Computed values

(0001)-oriented β-Si3N4 with 6.0 NH2 and 6.0 NH surface species per nm², band of the N-H stretch of weakly hydrogen-bonded NH bonded to two Si (one mode per cell) at the reacting site after the step N-H* + MoF6 → N-MoF5* + HF, cell area 1.5 nm²
functional: r2SCAN+rVV10
remark: such values missed their lab check in r2SCAN+rVV10; the product may have lower forms; rough for a hydrogen-bonded group
fundamental frequency in the Morse oscillator model: 3288 1/cm

α-cristobalite SiO2(101) surface with 4.9 single silanol groups per nm², band of the O-H stretch of weakly hydrogen-bonded OH bonded to Si (2 modes per cell) at the reacting site before the step O-H* + SiMe2(NMe2)2 → O-SiMe(NMe2)2* + CH4, cell area 1.6 nm²
functional: r2SCAN+rVV10
remark: such values missed their lab check in r2SCAN+rVV10; rough for a hydrogen-bonded group
fundamental frequency in the Morse oscillator model: 3499 1/cm

α-Al2O3(0001) (hydroxylated, bridging OH: 15.3 nm⁻²), band of the O-H stretch of weakly hydrogen-bonded OH bonded to two Al (the lower in wavenumber of 2 such; one mode per cell) at the reacting site after the step O-H* + SiMe2(NMe2)2 → O-SiMe2(NMe2)* + HNMe2, cell area 1.4 nm²
functional: r2SCAN+rVV10
remark: such values missed their lab check in r2SCAN+rVV10; the product may have lower forms; rough for a hydrogen-bonded group
fundamental frequency in the Morse oscillator model: 3667 1/cm

AlN(0001), with OH on three in four of the top Al atoms and H2O on the rest, band of the O-H stretch of weakly hydrogen-bonded OH bonded to Al (the higher in wavenumber of 2 such; one mode per cell), 1.0 nm² cell
functional: r2SCAN+rVV10
remark: the slab has an unscreened polarization field; noisy force constants; rough for a hydrogen-bonded group
fundamental frequency in the Morse oscillator model: 3623 1/cm